Compound & Symmetry & Functional & Remark & Result \\
\hline
F5 Sc1 Sn1 & Immm, #71 & r²SCAN & has imaginary modes & most imaginary phonon frequency -151 cm-1; highest phonon frequency 621 cm-1; highest longitudinal phonon frequency at gamma 621 cm-1 \\
O6 Rh1 Sb1 Sr1 & P312, #149 & r²SCAN & has imaginary modes & most imaginary phonon frequency -48 cm-1 \\
Sr2PdO3 & Immm & r²SCAN & has imaginary modes & most imaginary phonon frequency -89 cm-1; highest phonon frequency 749 cm-1; highest longitudinal phonon frequency at gamma 724 cm-1 \\
Ge6 N8 Sr1 & Imm2, #44 & r²SCAN & has imaginary modes & most imaginary phonon frequency -32 cm-1; highest phonon frequency 923 cm-1; highest longitudinal phonon frequency at gamma 923 cm-1 \\
tetragonal SrHfO3 & I4/mcm, #140 & r²SCAN & has imaginary modes & most imaginary phonon frequency -74 cm-1; highest phonon frequency 830 cm-1 \\
elpasolite (NH4)2NaCrF6 & - & r2SCAN+U & has imaginary modes & most imaginary phonon frequency -322 cm-1; highest phonon frequency 3523 cm-1; highest longitudinal phonon frequency at gamma 3523 cm-1 \\
Ca1 Ir1 O3 & P6_322, #182 & r²SCAN & has imaginary modes & most imaginary phonon frequency -46 cm-1 \\
Ba1 Fe1 O6 Ru1 & P312, #149 & r2SCAN+U & has imaginary modes & most imaginary phonon frequency -43 cm-1 \\
Ba3GeO5 & I4/mcm & r²SCAN & has imaginary modes & most imaginary phonon frequency -81 cm-1; highest phonon frequency 774 cm-1; highest longitudinal phonon frequency at gamma 774 cm-1 \\
SrAg2GaF8 & P2/m & r²SCAN & has imaginary modes & most imaginary phonon frequency -42 cm-1; highest phonon frequency 534 cm-1; highest longitudinal phonon frequency at gamma 534 cm-1 \\
BaTa2O3(AsO4)2 & R-3m & r²SCAN & has imaginary modes & most imaginary phonon frequency -81 cm-1; highest phonon frequency 1077 cm-1; highest longitudinal phonon frequency at gamma 1076 cm-1 \\
CsPO3 & Pnma & r²SCAN & has imaginary modes & most imaginary phonon frequency -42 cm-1; highest phonon frequency 1308 cm-1; highest longitudinal phonon frequency at gamma 1308 cm-1 \\
Pd1 S3 Sn4 & Pm, #6 & r2SCAN+rVV10 & has imaginary modes & most imaginary phonon frequency -43 cm-1; highest phonon frequency 276 cm-1 \\
Ni1 O8 S2 Sn1 & C2/m, #12 & r2SCAN+U & has imaginary modes & most imaginary phonon frequency -73 cm-1; highest phonon frequency 1267 cm-1; highest longitudinal phonon frequency at gamma 1267 cm-1 \\
C10H14N8NiO2 & C2/m, #12 & r2SCAN+rVV10 & has imaginary modes & most imaginary phonon frequency -48 cm-1; highest phonon frequency 3168 cm-1 \\
Ca1 F5 Rh1 & C2/c, #15 & r²SCAN & has imaginary modes & most imaginary phonon frequency -47 cm-1; highest phonon frequency 670 cm-1; highest longitudinal phonon frequency at gamma 670 cm-1 \\
cubic Ni3B7O13Cl & - & r2SCAN+U & has imaginary modes & most imaginary phonon frequency -110 cm-1; highest phonon frequency 1300 cm-1 \\
hashemite (BaCrO4) & - & r²SCAN & has imaginary modes & most imaginary phonon frequency -35 cm-1; highest phonon frequency 1016 cm-1; highest longitudinal phonon frequency at gamma 1016 cm-1 \\
Ba4 Hf3 S10 & I4/mmm, #139 & r2SCAN+rVV10 & has imaginary modes & most imaginary phonon frequency -82 cm-1; highest phonon frequency 471 cm-1; highest longitudinal phonon frequency at gamma 421 cm-1 \\
Ag1 Li2 Sb1 & F-43m, #216 & r²SCAN & has imaginary modes & most imaginary phonon frequency -19 cm-1; highest phonon frequency 360 cm-1; highest longitudinal phonon frequency at gamma 305 cm-1 \\
Ag3 Mn1 S8 Sc3 & R-3m, #166 & r²SCAN & has imaginary modes & most imaginary phonon frequency -22 cm-1 \\
PbCrO4 & Pnma & r²SCAN & has imaginary modes & most imaginary phonon frequency -54 cm-1; highest phonon frequency 984 cm-1; highest longitudinal phonon frequency at gamma 984 cm-1 \\
Al1 F9 Sc2 & P-3m1, #164 & r²SCAN & has imaginary modes & most imaginary phonon frequency -35 cm-1; highest phonon frequency 729 cm-1; highest longitudinal phonon frequency at gamma 729 cm-1 \\
Sr2TaO3N & Immm & r²SCAN & has imaginary modes & most imaginary phonon frequency -167 cm-1; highest phonon frequency 949 cm-1; highest longitudinal phonon frequency at gamma 811 cm-1 \\
Bi2 Ca2 O5 & P2_1/c, #14 & r²SCAN & has imaginary modes & most imaginary phonon frequency -60 cm-1; highest phonon frequency 649 cm-1; highest longitudinal phonon frequency at gamma 649 cm-1 \\
(H3O)2C2O2N8 & C2/m, #12 & r2SCAN+rVV10 & has imaginary modes & most imaginary phonon frequency -117 cm-1; highest phonon frequency 3073 cm-1; highest longitudinal phonon frequency at gamma 3073 cm-1 \\
Bi1 Ir1 O6 Sr2 & R-3, #148 & r²SCAN & has imaginary modes & most imaginary phonon frequency -159 cm-1 \\
Ba1 K2 Np1 O5 & Immm, #71 & r²SCAN & has imaginary modes & most imaginary phonon frequency -113 cm-1; highest phonon frequency 773 cm-1; highest longitudinal phonon frequency at gamma 685 cm-1 \\
La3 N5 Se2 Ta2 & I4/mmm, #139 & r²SCAN & has imaginary modes & most imaginary phonon frequency -171 cm-1; highest phonon frequency 984 cm-1; highest longitudinal phonon frequency at gamma 984 cm-1 \\
AgSbF6 & Fm-3m & r²SCAN & has imaginary modes & most imaginary phonon frequency -33 cm-1; highest phonon frequency 667 cm-1; highest longitudinal phonon frequency at gamma 666 cm-1 \\
Eu1 F6 Si1 & R-3m, #166 & r²SCAN & has imaginary modes & most imaginary phonon frequency -18 cm-1; highest phonon frequency 832 cm-1; highest longitudinal phonon frequency at gamma 829 cm-1 \\
S3 Sb4 & R-3m, #166 & r2SCAN+rVV10 & has imaginary modes & most imaginary phonon frequency -96 cm-1; highest phonon frequency 267 cm-1 \\